First-principles data

* earliest transition state on the aqueous H<sub>2</sub>O<sub>2</sub> oxidation path of the Si-Ge bond of the SiGe cluster Si(OH)<sub>3</sub>-Ge(GeH<sub>3</sub>)<sub>3</sub>, 3 further explicit waters, etchant at 1 mol/L, multistep oxidation; at this point: Si-O forms and H transfer: ωB97M-V/SMD//B3LYP-D4 Si-Ge Wiberg bond order (bond to the leaving group) 0.81, intrinsic atomic orbital charge on the central Si 1.58 e, intrinsic atomic orbital charge on the leaving Ge -0.23 e, Si-O Wiberg bond order (forming bond) 0.36